Relaxed structures from a DFT study of HfCp2Me2 adsorbed on hydroxylated monoclinic HfO2(-111), with 2.3 terminal OH and 2.3 bridging OH per nm²

They can include metastable forms and reference structures, such as a clean host or a free molecule. Learned potentials proposed many of the starting structures, and made any amorphous part.

A slab (C12H28Hf37O78), relaxed in r2SCAN+rVV10 with the first 45 atoms held:
155
Lattice="11.8704 0 0 -4.9449 11.0328 0 0 0 32" pbc="T T F"
H 5.751 0.775 5.004
H 0.148 4.439 5
H 6.411 8.122 5.001
O 6.536 0.742 5.556
O 0.933 4.409 5.553
O 7.196 8.091 5.554
H 7.313 2.317 5.789
H 1.708 5.995 5.787
H -3.897 9.674 5.787
O 7.827 3.063 6.194
O 2.221 6.74 6.193
O -3.384 10.418 6.194
O 10.59 0.437 6.717
O 4.985 4.115 6.717
O -0.62 7.793 6.717
O 4.18 0.523 6.891
O -1.425 4.201 6.891
O 4.84 7.878 6.891
O 1.743 1.992 7.309
Hf 9.5 2.307 7.263
O 8.008 5.67 7.308
Hf 3.895 5.984 7.263
O 2.403 9.348 7.307
Hf -1.71 9.662 7.263
Hf 6.26 0.164 7.485
O 8.253 0.694 7.528
Hf 3.756 2.563 7.468
Hf 0.655 3.841 7.484
O 2.648 4.372 7.528
Hf -1.849 6.241 7.467
Hf 6.92 7.519 7.484
O -2.957 8.05 7.527
Hf 4.416 9.918 7.467
Hf 0.508 0.409 7.787
Hf 6.774 4.087 7.787
Hf 1.168 7.764 7.787
O 5.817 2.115 8.188
O 0.213 5.793 8.187
O 6.478 9.47 8.187
O -0.555 2.245 8.378
O 5.71 5.923 8.378
O 0.104 9.6 8.378
O 8.502 3.201 8.729
O 2.897 6.879 8.728
O -2.708 10.556 8.728
O 3.698 2.766 9.433
O -1.905 6.446 9.433
O 4.362 10.125 9.438
O 6.617 0.147 9.791
O 1.009 3.824 9.784
O 7.271 7.511 9.792
O 0.205 0.297 9.94
O 6.469 3.98 9.941
O 0.865 7.654 9.938
Hf 5.493 1.977 10.293
Hf -0.112 5.654 10.293
Hf 6.146 9.336 10.305
Hf -0.267 2.276 10.546
Hf 0.391 9.633 10.539
O 4.223 0.413 10.61
O -1.378 4.091 10.614
Hf 5.995 5.961 10.568
O 4.882 7.768 10.616
O 9.629 1.682 10.68
Hf 8.511 3.499 10.746
O 4.021 5.354 10.681
O -1.589 9.038 10.673
Hf 2.911 7.165 10.754
Hf -2.7 10.849 10.751
Hf 8.371 0.119 10.994
Hf 2.755 3.792 10.984
Hf -2.851 7.476 10.983
O 8.036 5.48 11.342
O 1.771 1.79 11.355
O 2.431 9.143 11.353
O 7.238 1.956 11.501
O 1.631 5.625 11.502
O -3.981 9.306 11.52
O 4.547 2.998 11.842
O -1.051 6.684 11.844
O 5.214 10.351 11.875
O -0.27 2.541 12.575
O 5.985 6.23 12.603
O 0.371 9.891 12.567
O 8.809 3.534 12.906
O 3.208 7.18 12.933
O -2.406 10.877 12.921
O 2.42 3.651 13.082
O -3.17 7.343 13.081
O 3.077 11.027 13.081
Hf 1.471 1.679 13.511
Hf 7.739 5.359 13.491
Hf 2.125 9.03 13.481
O 5.598 1.386 13.746
O 0.003 5.074 13.744
Hf 7.591 1.939 13.785
Hf 4.495 3.204 13.803
Hf 1.994 5.599 13.799
Hf -1.103 6.888 13.804
O 6.254 8.747 13.847
Hf -3.624 9.28 13.805
Hf 5.145 10.58 13.856
O 0.25 0.096 14.009
Hf -1.259 3.476 14.027
O 6.509 3.769 13.985
O 0.907 7.452 14.012
Hf -0.603 10.823 14.029
Hf 4.991 7.136 14.126
O 9.658 1.596 14.386
O 4.066 5.205 14.396
O -1.54 8.926 14.416
O 3.889 9.03 14.507
O 3.261 1.658 14.578
O -2.327 5.341 14.564
O 0.417 2.719 15.105
O 6.776 6.349 15.081
O 1.089 10.081 15.094
H 0.934 3.464 15.503
H 7.288 7.098 15.474
H 1.603 10.856 15.45
O 7.323 1.354 15.732
O 1.726 5.053 15.75
O -3.836 8.684 15.761
H 8.161 1.294 16.2
H 2.555 4.985 16.233
H -2.979 8.613 16.193
H 5.338 7.87 16.333
H 3.563 7.428 16.379
H 5.925 10.19 16.419
H 4.152 10.547 16.365
C 4.531 7.355 16.878
C 5.049 10.529 16.994
H 4.824 6.324 17.066
H 1.784 9.231 17.057
H 10.208 0.514 17.333
H 7.174 7.153 17.943
H -4.262 9.781 18.004
C 2.14 9.228 18.078
H 7.542 0.338 18.435
Hf 4.618 8.916 18.516
H 2.024 7.079 18.631
C 6.863 7.824 18.728
C 7.098 9.214 18.765
C 2.578 10.356 18.804
C 2.268 8.093 18.91
C 6.12 7.473 19.884
C 6.501 9.727 19.942
H 5.773 6.483 20.14
C 2.997 9.92 20.084
C 2.796 8.515 20.15
H 6.493 10.763 20.249
C 5.917 8.648 20.643
H 3.382 10.545 20.876
H 3.008 7.882 20.998
H 5.385 8.715 21.579

A slab (C12H28Hf37O78), relaxed in r2SCAN+rVV10 with the first 45 atoms held:
155
Lattice="11.8704 0 0 -4.9449 11.0328 0 0 0 32" pbc="T T F"
H 5.751 0.775 5.004
H 0.148 4.439 5
H 6.411 8.122 5.001
O 6.536 0.742 5.556
O 0.933 4.409 5.553
O 7.196 8.091 5.554
H 7.313 2.317 5.789
H 1.708 5.995 5.787
H -3.897 9.674 5.787
O 7.827 3.063 6.194
O 2.221 6.74 6.193
O -3.384 10.418 6.194
O 10.59 0.437 6.717
O 4.985 4.115 6.717
O -0.62 7.793 6.717
O 4.18 0.523 6.891
O -1.425 4.201 6.891
O 4.84 7.878 6.891
O 1.743 1.992 7.309
Hf 9.5 2.307 7.263
O 8.008 5.67 7.308
Hf 3.895 5.984 7.263
O 2.403 9.348 7.307
Hf -1.71 9.662 7.263
Hf 6.26 0.164 7.485
O 8.253 0.694 7.528
Hf 3.756 2.563 7.468
Hf 0.655 3.841 7.484
O 2.648 4.372 7.528
Hf -1.849 6.241 7.467
Hf 6.92 7.519 7.484
O -2.957 8.05 7.527
Hf 4.416 9.918 7.467
Hf 0.508 0.409 7.787
Hf 6.774 4.087 7.787
Hf 1.168 7.764 7.787
O 5.817 2.115 8.188
O 0.213 5.793 8.187
O 6.478 9.47 8.187
O -0.555 2.245 8.378
O 5.71 5.923 8.378
O 0.104 9.6 8.378
O 8.502 3.201 8.729
O 2.897 6.879 8.728
O -2.708 10.556 8.728
O 3.699 2.767 9.434
O -1.904 6.446 9.438
O 4.358 10.119 9.432
O 6.614 0.145 9.784
O 1.005 3.832 9.792
O 7.277 7.501 9.79
O 0.204 0.301 9.941
O 6.47 3.975 9.938
O 0.865 7.652 9.94
Hf 5.492 1.976 10.294
Hf -0.119 5.657 10.304
Hf 6.153 9.331 10.293
Hf 5.996 5.954 10.539
Hf 0.393 9.63 10.546
O 4.227 0.413 10.615
Hf -0.271 2.282 10.569
O -1.383 4.089 10.617
O 4.883 7.767 10.611
O 9.626 1.676 10.681
O 4.016 5.359 10.672
O -1.582 9.036 10.679
Hf -2.699 10.853 10.746
Hf 8.516 3.487 10.754
Hf 2.904 7.17 10.751
Hf 8.36 0.113 10.983
Hf 2.753 3.797 10.984
Hf -2.841 7.474 10.993
O 1.772 1.801 11.343
O 8.036 5.465 11.353
O 2.43 9.144 11.355
O 7.236 1.947 11.503
O 1.624 5.628 11.52
O -3.973 9.311 11.5
O 4.554 3.006 11.845
O 5.206 10.352 11.84
O -1.051 6.673 11.873
O -0.28 2.548 12.603
O 5.975 6.21 12.568
O 0.387 9.892 12.576
O 8.812 3.503 12.935
O 3.197 7.197 12.921
O -2.401 10.885 12.907
O 2.435 3.664 13.082
O -3.189 7.35 13.079
O 3.078 11.002 13.08
Hf 1.474 1.679 13.492
Hf 7.73 5.353 13.482
Hf 2.13 9.032 13.511
O 5.607 1.394 13.745
O 6.258 8.738 13.744
Hf 7.599 1.918 13.797
Hf 4.502 3.208 13.806
O -0.012 5.067 13.845
Hf 1.98 5.601 13.809
Hf -3.62 9.291 13.788
Hf 5.155 10.556 13.801
Hf -1.12 6.901 13.851
O 0.243 0.088 13.986
O 6.512 3.772 14.014
Hf 5.001 7.143 14.03
O 0.908 7.449 14.012
Hf -0.599 10.828 14.03
Hf -1.275 3.457 14.125
O 9.671 1.522 14.388
O 4.064 5.247 14.419
O -1.552 8.946 14.393
O -2.376 5.357 14.507
O 3.277 1.661 14.565
O 3.921 9.011 14.578
O 0.512 2.671 15.08
O 6.693 6.402 15.095
O 1.078 10.072 15.105
H 1.022 3.422 15.472
H 7.207 7.177 15.451
H 1.595 10.817 15.503
O -3.891 8.704 15.732
O 7.333 1.373 15.75
O 1.763 5.01 15.766
H 8.164 1.3 16.229
H 2.618 4.944 16.203
H -3.056 8.639 16.207
H 9.139 3.719 16.334
H -0.96 4.183 16.323
H -2.142 6.84 16.437
H -0.37 6.507 16.5
C 10.105 3.63 16.832
H 10.407 2.596 16.983
H 7.362 5.539 17.055
C -1.258 6.798 17.082
H -1.066 7.8 17.477
H 0.892 3.432 17.874
C 7.703 5.474 18.078
H 1.286 6.055 18.127
H 7.561 3.298 18.502
Hf -1.699 5.122 18.531
H 8.179 7.588 18.567
C 0.56 4.042 18.699
C 7.811 4.292 18.844
C 0.772 5.429 18.837
C 8.14 6.554 18.876
C -0.193 3.599 19.816
H -0.528 2.587 19.994
C 0.148 5.848 20.038
C 8.325 4.635 20.113
C 8.536 6.04 20.134
H 0.12 6.859 20.418
C -0.427 4.712 20.652
H 8.519 3.951 20.925
H -2.956 6.613 20.966
H -0.975 4.704 21.582
